First-principles data

Formula, Case, Theory, Wiberg bond order from In to the ligand's ring N, Lowest Wiberg bond order from In to water, Highest Wiberg bond order from In to water
[In(C₅H₅N)(H₂O)₅]3+ in water, "octahedral, singlet, ligand bound by 1 ring N; ligand, in any protonation state: pyridine", ωB97M-V/SMD//B3LYP-D4 with no outer waters, 0.42, 0.31, 0.32